First-principles data

| formula | space group | system | theory | remark | ¹⁷O A-tensor eigenvalue of smallest magnitude [MHz] | intermediate-magnitude principal value of the ¹⁷O hyperfine tensor [MHz] | largest-magnitude principal value of the ¹⁷O hyperfine tensor [MHz] | core correction A1c to the ¹⁷O Fermi-contact hyperfine coupling [MHz] |
|---|---|---|---|---|---|---|---|---|
| monoclinic HfO2 | P21/c | S on O's site, charge +3, spin 1/2, on the O site with 3 Hf at a mean 2.08 Å, about C1 symmetry, nucleus: O with 1 S at 1.98 Å and 3 Hf at 2.12 to 2.20 Å, 1.98 Å from the atom with the most spin | hybrid DFT (HSE06) | this charge is never the stable one | -14.7 | -16.1 | -87.5 | 19.3 |